First-principles data

HSE06 + one-dimensional multiphonon theory gives Ru on the Hf site in monoclinic HfO₂ (net magnetization 1 μB (q = -3), 0 μB (q = -4), metastable geometry for q = -3) (remark: one charge is never the lowest (negative U); a lower electronic state was found; the carrier changes its orbital on the way; one vibration describes it poorly; the repulsion is overstated; such values missed their lab check badly, and real capture can be far faster) a direct multiphonon electron capture cross-section at 300 K, charge state -3 of 4.9e-24 cm², a direct multiphonon electron capture cross-section at 450 K, charge state -3 of 3.5e-22 cm², a Cn (300 K, direct multiphonon capture, defect charge q = -3 before capture) of 4.6e-17 cm³/s and an Eσ for electron capture near 300 K, initial charge state q = -3 of 0.31 eV. HSE06 + one-dimensional multiphonon theory gives Fe on the Si site in beta-Si₃N₄ in P6₃/m, #176 (spin state with total moment 5 μB for defect charge -1 and 4 μB for defect charge -2) (remark: other routes probably dominate; such values missed their lab check badly, and real capture can be far faster) a direct multiphonon electron capture cross-section at 300 K, charge state -1 of 1e-22 cm², a direct multiphonon electron capture cross-section at 150 K, charge state -1 of 1.2e-23 cm², a direct multiphonon electron capture cross-section at 450 K, charge state -1 of 4.2e-22 cm², a Cn (300 K, direct multiphonon capture, defect charge q = -1 before capture) of 1.4e-15 cm³/s and an Eσ for electron capture near 300 K, initial charge state q = -1 of 0.08 eV. HSE06 + one-dimensional multiphonon theory gives Ir on the Ga site in InGaZnO₄ in P2/m, #10 (ordered-cation model, N↑ − N↓ equivalent to 1 μB at q = +1 and 2 μB at q = 0) (remark: such values missed their lab check badly, and real capture can be far faster) a direct multiphonon electron capture cross-section at 300 K, charge state +1 of 3.1e-14 cm², a direct multiphonon electron capture cross-section at 150 K, charge state +1 of 5.9e-14 cm², a direct multiphonon electron capture cross-section at 450 K, charge state +1 of 2.1e-14 cm², a Cn (300 K, direct multiphonon capture, defect charge q = +1 before capture) of 7.3e-07 cm³/s and an Eσ for electron capture near 300 K, initial charge state q = +1 of -0.02 eV. HSE06 + one-dimensional multiphonon theory predicts that a vacancy of N in wurtzite GaN in P63mc (net spin 0 μB at charge +3 and 1 μB at charge +2) (remark: one charge is never the lowest (negative U); from an extrapolated curve; other routes probably dominate; such values missed their lab check badly, and real capture can be far faster) has a direct multiphonon electron capture cross-section at 300 K, charge state +3 of 3.1e-21 cm², a direct multiphonon electron capture cross-section at 150 K, charge state +3 of 3.9e-23 cm², a direct multiphonon electron capture cross-section at 450 K, charge state +3 of 1.2e-19 cm², a Cn (300 K, direct multiphonon capture, defect charge q = +3 before capture) of 8e-14 cm³/s and an Eσ for electron capture near 300 K, initial charge state q = +3 of 0.22 eV. HSE06 + one-dimensional multiphonon theory predicts that Os on the Zr site in baddeleyite (ZrO₂) (spin state with total moment 1 μB for defect charge +3 and 2 μB for defect charge +2) (remark: the host also self-traps holes; other routes probably dominate; the repulsion is overstated; such values missed their lab check badly, and real capture can be far faster) has a direct multiphonon hole capture cross-section at 300 K, charge state +2 of 1.5e-21 cm², a direct multiphonon hole capture cross-section at 150 K, charge state +2 of 6.9e-23 cm², a direct multiphonon hole capture cross-section at 450 K, charge state +2 of 5.7e-21 cm², a Cp (300 K, direct multiphonon capture, defect charge q = +2 before capture) of 9.4e-15 cm³/s and an apparent activation energy Eσ for hole capture at charge +2, from the cross-section near 300 K of 0.10 eV. DD-r2SCAN + one-dimensional multiphonon theory with HSE06 coupling gives interstitial Fe next to interstitial H in diamond cubic Si in Fd-3m (net spin 2 μB at charge +1 and 3 μB at charge 0, in a metastable form at charge +1) (remark: such values missed their lab check badly, and real capture can be far faster) a direct multiphonon hole capture cross-section at 300 K, charge state 0 of 4.1e-15 cm². DD-r2SCAN + one-dimensional multiphonon theory with HSE06 coupling predicts that Cl on the C site complexed with a C vacancy in 4H-SiC (both defect sites at hexagonal (h) C positions, net magnetization 0 μB in charge state +1 and 1 μB in charge state 0) (remark: the carrier changes its orbital on the way; from an extrapolated curve; near or past the s-wave limit, so it only shows fast capture; such values missed their lab check badly, and real capture can be far faster) has a direct multiphonon electron capture cross-section at 300 K, charge state +1 of 9.3e-14 cm².